[PBEsol on HSE06 geometries] baddeleyite-type hafnium(IV) oxide, Se atom occupying an O lattice site, charge -1, spin 1/2, on the O site with 3 Hf at a mean 2.08 Å, about C1 symmetry, nucleus: Hf with 7 O at 2.05 to 2.27 Å, 5.53 Å from the atom with the most spin: ∫(ρ↑ − ρ↓) dV over the atom's Voronoi cell = 0.009 electrons
[HSE06 hybrid DFT] 4H-carborundum, complex formed by a B atom occupying a C lattice site and a P atom occupying a C lattice site, 4H polytype, charge +1, spin 1/2, on the quasi-cubic site of C and the quasi-cubic site of C, about C1 symmetry, nucleus: Si with 2 C at 1.84 to 1.85 Å, 1 B at 1.93 Å and 1 P at 2.17 Å, 1.93 Å from the atom with the most spin: ∫(ρ↑ − ρ↓) dV over the atom's Voronoi cell = 0.046 electrons, site-projected net spin of s character (PAW sphere) = 0.003 electrons, site-projected net spin of p character (PAW sphere) = 0.022 electrons, integrated d spin density inside the atomic PAW sphere = 0.010 electrons